First-principles data

According to DFT (LDA), Bi substituting for Ti in HfTiO4 (space group P2/c) (25% Bi) has a net spin magnetisation per cell of 0.943 Bohr magnetons and a largest local magnetic moment (spin contribution) of 0.181 Bohr magnetons.
At the PBE+D3 level, boron substituting for silicon (site 2 of 2) in alpha-Si₃N₄ (space group P31c) (1/12 substitution) (remark: doubtful) shows a net spin magnetisation per cell of 0.000 Bohr magnetons and a largest local magnetic moment (spin contribution) of 0.000 Bohr magnetons.
At the DFT (LDA) level, bismuth substituting for tin in shandite Co₃InSnS₂ (1/4 substitution) (remark: doubtful: the moment doesn't fit the electron count, so bands are partly filled on this k-mesh) shows a net spin magnetisation per cell of 0.743 Bohr magnetons and a largest local magnetic moment (spin contribution) of 0.077 Bohr magnetons.
At the DFT-PBE level, a neutral missing niobium atom in TaNbO₅ (space group Pm) (supercell size: 28 atoms) (remark: doubtful: the moment doesn't fit the electron count, so bands are partly filled on this k-mesh) shows a net spin magnetisation per cell of 0.556 Bohr magnetons and a largest local magnetic moment (spin contribution) of 0.278 Bohr magnetons.
According to DFT-PBE, a neutral missing gallium atom (site 1 of 2) in LaBiGa₂O₆ (space group R3) (supercell size: 30 atoms) (remark: doubtful: the moment doesn't fit the electron count, so bands are partly filled on this k-mesh) has a net spin magnetisation per cell of 0.875 Bohr magnetons and a largest local magnetic moment (spin contribution) of 0.096 Bohr magnetons.
At the DFT (LDA) level, a neutral missing molybdenum atom (next to 4 S and 2 Se) in a sheet of WMo₂S₂Se₄ (supercell size: 27 atoms) (remark: doubtful: the moment doesn't fit the electron count, so bands are partly filled on this k-mesh) shows a net spin magnetisation per cell of 0.633 Bohr magnetons and a largest local magnetic moment (spin contribution) of 0.080 Bohr magnetons.
At the DFT (LDA) level, a neutral selenium-on-tungsten antisite (next to 3 S and 3 Se) in WSeS (space group P6̄m2) (supercell size: 36 atoms) shows a net spin magnetisation per cell of 0.073 Bohr magnetons and a largest local magnetic moment (spin contribution) of 0.022 Bohr magnetons.
At the WC level, nitrogen substituting for oxygen in 2H-AgGaO₂ (N doping level: 25%) shows a net spin magnetisation per cell of 0.976 Bohr magnetons and a largest local magnetic moment (spin contribution) of 0.374 Bohr magnetons.
At the DFT-PBEsol level, Cu substituting for Pb in a sheet of PbSn3O4 (1 in 4) (remark: doubtful) shows a net spin magnetisation per cell of 1 Bohr magnetons.
At the DFT (r2SCAN) level, aluminum substituting for cobalt in CoNiTi₂O₆ (space group R3) (1/4 substitution) shows a net spin magnetisation per cell of 16 Bohr magnetons and a largest local magnetic moment (spin contribution) of 2.430 Bohr magnetons.
According to DFT-PBE, cobalt substituting for ruthenium (site 1 of 2) in β-RuP₄ (1/6 substitution) has a net spin magnetisation per cell of 1 Bohr magnetons and a largest local magnetic moment (spin contribution) of 0.589 Bohr magnetons.
According to SCAN, a neutral Co vacancy in CoZnO3 (space group R-3) (40-atom cell) has a net spin magnetisation per cell of 11 Bohr magnetons and a largest local magnetic moment (spin contribution) of 0.761 Bohr magnetons.